HISS run on Ca2Ir4InGe3 (P-4m2), under uniaxial strain of -2.4% in the [001] direction finished: density of states within about 0.2 eV of the Fermi energy = 0.304 states/eV per atom, energy relative to the unstrained structure = 2.495 meV/atom, tension-positive uniaxial stress = -2.224 GPa
HSE06 run on Ca4AgAu2Bi (R-3m) finished: density of states within about 0.2 eV of the Fermi energy = 0.338 states/eV per atom